Calculations on a short-circuited W(110)/Hf0.5Zr0.5O2(001)/W(110) capacitor with a polar Pca2_1 film (8 cation planes thick, ordered alloy, bcc W strained to fit the film, abrupt single-domain model, polarization counted from cubic fluorite, with W in place of all the outermost cations and 1 O added for each outermost cation at its top interface, polarized away from the top interface) with r2SCAN+rVV10 (remark: not checked against measurements; the film became distorted at an interface) yield a Δ(E_CBM − E_F) at the top interface relative to the stoichiometric termination of 0.90 eV. With RPBE on r2SCAN+rVV10 geometries, we obtain for a RuAl(110)/FE-Hf0.5Zr0.5O2(001) (Pca2_1)/RuAl(110) junction at zero bias (short circuit) (8 cation planes thick, ordered alloy, CsCl-type RuAl strained to fit the film, abrupt single-domain model, polarization counted from cubic fluorite, with 1 O removed for each outermost cation at its top interface, polarized toward the top interface) (remark: not checked against measurements; a band edge may be pinned at the Fermi level) a Δ(E_CBM − E_F) at the top interface relative to the stoichiometric termination of -1.22 eV.